Calculated properties

bare Pd(111), surface Pd atom (bonded to 9 Pd, and to N of the adsorbate; 0.2 Å above the adsorbate-free surface's top heavy atom; one of 2 alike) beside intact adsorbed Hf(NMe2)4, coverage 0.95 per nm² by RPBE ΔSCF on r2SCAN+rVV10 geometries (remark: its lab check passed, but had no case like this) → core-level Pd 3d5/2 binding energy (from the Fermi level, calibrated to one measured line) 335.68 eV, core-level Pd 3d5/2 binding-energy shift (relative to the substrate's own line) 0.59 eV